Formula; Space group; Functional; Remark; Enthalpy of formation [eV atom⁻¹]
AgCo4NiGa2; R-3m, no. 166; SevenNet-l3i5 (machine-learned potential); -; 0.0
Y5Cu4Ga; P4/mmm; PET-MAD-S 1.6 (machine-learned potential); -; -0.3
LaAuSe; P4/nmm, no. 129; MS0; doubtful: it includes the strain energy of another functional's geometry; -1.2
Ca4Ga3Ge; Pmm2; SevenNet-0 (machine-learned potential); -; -0.5